Computed values

Sr3CaZn2N3Cl3 in Cm / r2SCAN meta-GGA / shear modulus (Hill average) 28.13 GPa / Young's modulus (Hill average) 71.19 GPa / highest zone-centre vibration of the computed cell 455.5 cm⁻¹ / Poisson's ratio (Hill average) 0.265 / longitudinal speed of sound in a polycrystal 4.621 km/s / transverse speed of sound in a polycrystal 2.611 km/s
ZrGeO4 in I41/a / PET-OMAD-S (machine-learned potential) / shear modulus (Hill average) 89.52 GPa / Young's modulus (Hill average) 236.2 GPa / elastic constant C11 396.2 GPa / elastic constant C12 171.2 GPa / elastic constant C13 133.0 GPa / elastic constant C33 314.4 GPa
CuInS2 in R3m / PET-OMAD-S (machine-learned potential) / shear modulus (Hill average) 21.08 GPa / Young's modulus (Hill average) 57.20 GPa / energy relative to the I-42d structure 58.88 meV/atom / Poisson's ratio (Hill average) 0.357 / longitudinal speed of sound in a polycrystal 4.411 km/s / transverse speed of sound in a polycrystal 2.081 km/s
Cs-Rb-Ca-Bi compound CsRbCa₂Bi₂ in P4mm / PET-MAD-S 1.6 (machine-learned potential) / shear modulus (Hill average) 10.45 GPa / Young's modulus (Hill average) 25.62 GPa / elastic constant C11 37.07 GPa / elastic constant C12 2.25 GPa / elastic constant C13 9.14 GPa / elastic constant C33 25.22 GPa
V-Ni-Ag compound VNi₂Ag in P4/mmm / PET-OMat-S (machine-learned potential) / shear modulus (Hill average) 47.05 GPa / Young's modulus (Hill average) 127.6 GPa / elastic constant C11 228.3 GPa / elastic constant C12 90.59 GPa / elastic constant C13 125.8 GPa / elastic constant C33 188.9 GPa
lanthanum cobalt phosphide (LaCoP) in I4₁md / PET-OMat-S (machine-learned potential) / shear modulus (Hill average) 40.90 GPa / Young's modulus (Hill average) 108.4 GPa / elastic constant C11 149.1 GPa / elastic constant C12 81.43 GPa / elastic constant C13 78.37 GPa / elastic constant C33 157.8 GPa
ScZn₂SbS₆ in R3 / MACE-MPA-0 (machine-learned potential) / shear modulus (Hill average) 17.37 GPa / Young's modulus (Hill average) 48.33 GPa / elastic constant C11 105.8 GPa / elastic constant C12 67.52 GPa / elastic constant C13 53.31 GPa / elastic constant C33 108.0 GPa
Ga₄AlP₂Sb₃ in R3m / SevenNet-0 (machine-learned potential) / shear modulus (Hill average) 17.01 GPa / Young's modulus (Hill average) 45.66 GPa / elastic constant C11 71.06 GPa / elastic constant C12 34.62 GPa / elastic constant C13 33.21 GPa / elastic constant C33 92.55 GPa
silver gold aluminum oxide (AgAuAl₂O₄) in P-6m2 / PET-MAD-S 1.6 (machine-learned potential) / shear modulus (Hill average) 67.44 GPa / Young's modulus (Hill average) 178.5 GPa / elastic constant C11 301.1 GPa / elastic constant C12 90.96 GPa / elastic constant C13 71.18 GPa / elastic constant C33 464.1 GPa
SrAgAl6 in P4/mmm / PET-OMat-S (machine-learned potential) / shear modulus (Hill average) 25.43 GPa / Young's modulus (Hill average) 66.62 GPa / elastic constant C11 90.84 GPa / elastic constant C12 26.95 GPa / elastic constant C13 49.17 GPa / elastic constant C33 103.2 GPa
Al₅As₂Sb₃ in R3m / MACE-MPA-0 (machine-learned potential) / shear modulus (Hill average) 26.75 GPa / Young's modulus (Hill average) 69.58 GPa / elastic constant C11 97.66 GPa / elastic constant C12 38.16 GPa / elastic constant C13 35.98 GPa / elastic constant C33 108.2 GPa
yttrium manganese ruthenium silicide (Y₂Mn₃RuSi₄) in C222 / MACE-MPA-0 (machine-learned potential) / shear modulus (Hill average) 64.93 GPa / Young's modulus (Hill average) 163.8 GPa / highest zone-centre vibration of the computed cell 373.5 cm⁻¹ / energy of mixing from YMn2Si2 and YRu2Si2 in the I4/mmm structure 7.119 meV/atom / Poisson's ratio (Hill average) 0.262 / longitudinal speed of sound in a polycrystal 5.936 km/s
radium platinum bromide (RaPtBr₆) in R-3m / PET-MAD-S 1.6 (machine-learned potential) / shear modulus (Hill average) 10.55 GPa / Young's modulus (Hill average) 27.13 GPa / elastic constant C11 25.14 GPa / elastic constant C12 12.49 GPa / elastic constant C13 18.40 GPa / elastic constant C33 62.01 GPa
yttrium aluminum indium oxide (Y₂AlInO₆) in P2₁/c / GGA-PBEsol / shear modulus (Hill average) 82.29 GPa / Young's modulus (Hill average) 214.8 GPa / Poisson's ratio (Hill average) 0.305 / longitudinal speed of sound in a polycrystal 6.975 km/s / transverse speed of sound in a polycrystal 3.696 km/s
Na₂TeO₄ in I-42m / SevenNet-0+D3(BJ) (machine-learned potential) / shear modulus (Hill average) 4.77 GPa / Young's modulus (Hill average) 13.33 GPa / elastic constant C11 35.97 GPa / elastic constant C12 20.78 GPa / elastic constant C13 19.76 GPa / elastic constant C33 20.02 GPa
Hg₆S₂TeSe₃ in P1 / GGA-PBEsol / shear modulus (Hill average) 14.09 GPa / Young's modulus (Hill average) 38.75 GPa / highest zone-centre vibration of the computed cell 258.6 cm⁻¹ / energy of mixing from Hg3SSe2 and Hg3STe2 in the Cmc21 structure 3.067 meV/atom / Poisson's ratio (Hill average) 0.375 / longitudinal speed of sound in a polycrystal 2.982 km/s